Simulation summary

r2SCAN+rVV10 with HSE06 band edges predicts that an Au (111) contact to ZnAl₂Se₄ (001) (remark: this method failed a lab check: a barrier's change between two metals on one substrate) has a Schottky barrier Φ_n of 1.92 eV and a Schottky barrier Φ_p of 1.31 eV.
r2SCAN+rVV10 with HSE06 band edges predicts that a ThN (111) contact to cubic GaN (110) (remark: this method failed a lab check: a barrier's change between two metals on one substrate) has a Schottky barrier Φ_n of 0.850 eV and a Schottky barrier Φ_p of 2.15 eV.
r2SCAN with hybrid band edges gives GaN with an amorphous Hf₀.₈Ho₀.₂O₁.₆₃N₀.₁₈ overlayer (remark: a learned potential made the glass; this method failed a lab check: barrier for electrons; 4f levels left out) an electron barrier height of 1.69 eV.
r2SCAN+rVV10 with HSE06 band edges gives an Ag (111) contact to LaFeO₃ (110), lattice match 3 (remark: this method failed a lab check: a barrier's change between two metals on one substrate) a Schottky barrier Φ_n of 1.33 eV and a Schottky barrier Φ_p of 2.33 eV.
r2SCAN with HSE06 band edges predicts that Pd on AlP(110) (remark: this method failed a lab check: a barrier's change between two contacts on one III–V crystal; this method failed a lab check: a barrier's change between two nitrides or other such compounds on Si or Ge) has a Schottky barrier Φ_n of 0.882 eV and a Schottky barrier Φ_p of 1.38 eV.
r2SCAN with HSE06 band edges predicts that the GaP (001)/Lu interface (remark: this method failed a lab check: a barrier's change between two contacts on one III–V crystal; this method failed a lab check: a barrier's change between two nitrides or other such compounds on Si or Ge) has a Schottky barrier Φ_n of 0.783 eV and a Schottky barrier Φ_p of 1.45 eV.
r2SCAN+rVV10 with HSE06 band edges predicts that P6/mmm YSi2(10-11) on P-421m BaSe3(101) (remark: this method failed a lab check: a barrier's change between two metals on one substrate) has a Schottky barrier Φ_n of 0.481 eV and a Schottky barrier Φ_p of 1.38 eV.
r2SCAN+rVV10 with HSE06 band edges gives the CoSi₂ (111)/MoS₂ monolayer junction (remark: this method failed a lab check: a barrier's change between two contacts, against spectra) a Schottky barrier Φ_n of 0.987 eV and a Schottky barrier Φ_p of 1.09 eV.
r2SCAN with HSE06 band edges gives the InAlAs₂ (110)/Ga interface (remark: this method failed a lab check: a barrier's change between two contacts on one III–V crystal; this method failed a lab check: a barrier's change between two nitrides or other such compounds on Si or Ge) a Schottky barrier Φ_n of 0.696 eV and a Schottky barrier Φ_p of 0.665 eV.
r2SCAN with HSE06 band edges gives the InP (110)/PtSi interface (remark: this method failed a lab check: a barrier's change between two contacts on one III–V crystal; this method failed a lab check: a barrier's change between two nitrides or other such compounds on Si or Ge) a Schottky barrier Φ_n of 0.351 eV and a Schottky barrier Φ_p of 0.985 eV.
r2SCAN with HSE06 band edges gives the Cd₂SeTe (110)/PdGe interface (remark: this method failed a lab check: a barrier's change between two contacts on one III–V crystal; this method failed a lab check: a barrier's change between two nitrides or other such compounds on Si or Ge) a Schottky barrier Φ_n of -0.105 eV and a Schottky barrier Φ_p of 1.20 eV.
r2SCAN+rVV10 with HSE06 band edges predicts that I4/mmm Gd2BiO2(101) on Pmc21 AlGaN2(100) [wurtzite (11-20)] (remark: this method failed a lab check: a barrier's change between two metals on one substrate; 4f levels left out) has a Schottky barrier Φ_n of 1.21 eV and a Schottky barrier Φ_p of 3.18 eV.